Simulation summary

[DFT (r2SCAN)] diffusion of the pair of substitutional Co and a vacancy on Cu sites along the (112)[1-10] symmetric tilt grain boundary in θ-CuAl2 (remark: not checked against measurements): segregation energy from the same defect in bulk CuAl2 (negative if bound) = -1.18 eV